Computed values

Cu2Y2O2TeS (space group No. 99) was studied in r²SCAN, where its root-mean-square displacement of Y along one axis at 298 K equals 0.077 Å, its root-mean-square displacement of Cu along one axis at 298 K equals 0.141 Å, its root-mean-square displacement of O along one axis at 298 K equals 0.080 Å, its root-mean-square displacement of Te along one axis at 298 K equals 0.097 Å and its root-mean-square displacement of S along one axis at 298 K equals 0.101 Å. Within r2SCAN+U, MnCa2GeO6 (space group No. 14) is found to have a root-mean-square displacement of Ca along one axis at 298 K of 0.075 Å, a root-mean-square displacement of Mn along one axis at 298 K of 0.051 Å, a root-mean-square displacement of Ge along one axis at 298 K of 0.052 Å and a root-mean-square displacement of O along one axis at 298 K of 0.074 Å. Within r²SCAN, Ag3LaS3 (space group No. 148) is found to have a root-mean-square displacement of Ag along one axis at 298 K of 0.155 Å, a root-mean-square displacement of La along one axis at 298 K of 0.095 Å and a root-mean-square displacement of S along one axis at 298 K of 0.110 Å. Within r2SCAN+rVV10, SnSr2SbAs (space group No. 11) is found to have a root-mean-square displacement of Sr along one axis at 298 K of 0.124 Å, a root-mean-square displacement of Sn along one axis at 298 K of 0.123 Å, a root-mean-square displacement of Sb along one axis at 298 K of 0.126 Å and a root-mean-square displacement of As along one axis at 298 K of 0.120 Å. Within r²SCAN, Zr2MgN (space group No. 166) is found to have a root-mean-square displacement of Mg along one axis at 298 K of 0.102 Å, a root-mean-square displacement of Zr along one axis at 298 K of 0.067 Å and a root-mean-square displacement of N along one axis at 298 K of 0.074 Å. Within r²SCAN, LuCuS2 (space group Pnma) is found to have a root-mean-square displacement of Lu along one axis at 298 K of 0.087 Å, a root-mean-square displacement of Cu along one axis at 298 K of 0.129 Å and a root-mean-square displacement of S along one axis at 298 K of 0.089 Å. ZnCdSi2As4 (space group No. 82) was studied in r²SCAN, where its root-mean-square displacement of Cd along one axis at 298 K equals 0.113 Å, its root-mean-square displacement of Zn along one axis at 298 K equals 0.110 Å, its root-mean-square displacement of Si along one axis at 298 K equals 0.086 Å and its root-mean-square displacement of As along one axis at 298 K equals 0.089 Å. Within r²SCAN, ZnMg2Sb2 (space group No. 156) is found to have a root-mean-square displacement of Mg along one axis at 298 K of 0.149 Å, a root-mean-square displacement of Zn along one axis at 298 K of 0.145 Å and a root-mean-square displacement of Sb along one axis at 298 K of 0.131 Å. ZnSeO3·H2O (space group No. 14) was studied in r2SCAN+rVV10, where its root-mean-square displacement of Zn along one axis at 298 K equals 0.109 Å, its root-mean-square displacement of H along one axis at 298 K equals 0.183 Å, its root-mean-square displacement of Se along one axis at 298 K equals 0.098 Å and its root-mean-square displacement of O along one axis at 298 K equals 0.118 Å. Within r²SCAN, GaScCu2O4 (space group No. 164) is found to have a root-mean-square displacement of Cu along one axis at 298 K of 0.110 Å, a root-mean-square displacement of Sc along one axis at 298 K of 0.075 Å, a root-mean-square displacement of Ga along one axis at 298 K of 0.069 Å and a root-mean-square displacement of O along one axis at 298 K of 0.075 Å. Be5Pd (space group No. 216) was studied in r²SCAN, where its root-mean-square displacement of Pd along one axis at 298 K equals 0.056 Å and its root-mean-square displacement of Be along one axis at 298 K equals 0.077 Å. Cu2CdGeS4 (space group I-42m) was studied in r²SCAN, where its root-mean-square displacement of Cu along one axis at 298 K equals 0.128 Å, its root-mean-square displacement of Cd along one axis at 298 K equals 0.120 Å, its root-mean-square displacement of Ge along one axis at 298 K equals 0.087 Å and its root-mean-square displacement of S along one axis at 298 K equals 0.097 Å. Within r²SCAN, Na2Cd(SeO4)2·2H2O (space group No. 14) is found to have a root-mean-square displacement of Na along one axis at 298 K of 0.166 Å, a root-mean-square displacement of Cd along one axis at 298 K of 0.117 Å, a root-mean-square displacement of H along one axis at 298 K of 0.176 Å, a root-mean-square displacement of Se along one axis at 298 K of 0.103 Å and a root-mean-square displacement of O along one axis at 298 K of 0.136 Å. Within r²SCAN, LaSrON (space group No. 160) is found to have a root-mean-square displacement of Sr along one axis at 298 K of 0.083 Å, a root-mean-square displacement of La along one axis at 298 K of 0.073 Å, a root-mean-square displacement of O along one axis at 298 K of 0.100 Å and a root-mean-square displacement of N along one axis at 298 K of 0.088 Å. Within r²SCAN, HfGd2O5 (space group No. 62) is found to have a root-mean-square displacement of Gd along one axis at 298 K of 0.066 Å, a root-mean-square displacement of Hf along one axis at 298 K of 0.058 Å and a root-mean-square displacement of O along one axis at 298 K of 0.082 Å. MnBa2O3F (space group No. 129) was studied in r2SCAN+U, where its root-mean-square displacement of Ba along one axis at 298 K equals 0.083 Å, its root-mean-square displacement of Mn along one axis at 298 K equals 0.072 Å, its root-mean-square displacement of O along one axis at 298 K equals 0.094 Å and its root-mean-square displacement of F along one axis at 298 K equals 0.130 Å.